Relaxed structures from a DFT study of the gas-phase abstraction Co(acac)2 + OH → Co(CH3C(O)CHC(CH2)O)(acac) + H2O; acac: acetylacetonate

They can include metastable forms and fragments. Learned potentials proposed many of the starting structures.

The products' complex (10 C, 1 Co, 15 H and 5 O atoms, quintet), relaxed in ωB97X-D3(BJ):
31
pbc="F F F"
Co -0.05 -0.132 -0.012
C -1.776 1.102 -3.734
H -2.083 2.076 -4.138
H -1.017 0.655 -4.395
H -2.642 0.423 -3.721
C -1.21 1.204 -2.337
O -0.836 0.092 -1.823
C -1.133 2.455 -1.714
H -1.489 3.317 -2.277
C -0.63 2.692 -0.411
C -0.614 4.107 0.121
H -1.017 4.836 -0.594
H 0.422 4.378 0.377
H -1.199 4.142 1.053
O -0.18 1.81 0.374
C 3.534 -1.856 1.439
H 3.882 -2.256 0.475
H 4.111 -0.941 1.642
H 3.724 -2.594 2.229
C 2.071 -1.497 1.311
O 1.801 -0.607 0.453
C 1.13 -2.149 2.145
H 1.527 -2.881 2.85
C -0.268 -1.908 2.204
C -1.01 -2.629 3.197
H -0.848 -2.694 -0.498
H -0.518 -3.339 3.864
H -2.085 -2.456 3.288
O -0.924 -1.097 1.444
O -0.12 -2.35 -1.033
H -0.552 -1.904 -1.779

The reactants' complex (10 C, 1 Co, 15 H and 5 O atoms, quintet), relaxed in ωB97X-D3(BJ):
31
pbc="F F F"
Co -0.289 -0.058 -0.012
C 3.246 -2.218 0.769
H 3.738 -2.211 1.755
H 3.859 -1.649 0.059
H 3.166 -3.267 0.447
C 1.877 -1.59 0.884
O 1.701 -0.436 0.45
C 0.826 -2.353 1.516
H 1.022 -3.41 1.714
C -0.224 -1.715 2.3
C -0.848 -2.516 3.415
H -1.541 -1.884 3.985
H -0.082 -2.94 4.082
H -1.405 -3.355 2.967
O -0.619 -0.567 2.065
C -0.208 1.486 -4.007
H -0.512 2.445 -4.448
H 0.86 1.312 -4.209
H -0.768 0.669 -4.487
C -0.439 1.429 -2.514
O -0.104 0.341 -1.953
C -0.99 2.55 -1.861
H -1.232 3.42 -2.473
C -1.249 2.636 -0.48
C -1.843 3.909 0.08
H -2.787 3.666 0.59
H -2.027 4.668 -0.692
H -1.158 4.315 0.84
O -1.025 1.725 0.379
O -0.635 -2.007 -0.169
H -0.311 -2.394 -0.993
